Calculated properties

Calculations on BaSrAgB2S6 in Cm with PET-OMAD-S (machine-learned potential) yield a GH of 12.49 GPa, a Hill-averaged Young's modulus of 34.01 GPa, a Γ-point frequency of the computational cell's topmost phonon branch of 894.6 1/cm, a Poisson's ratio (Voigt–Reuss–Hill average) of 0.361, a polycrystalline longitudinal sound velocity of 3.869 km/s and a polycrystalline transverse sound velocity of 1.802 km/s.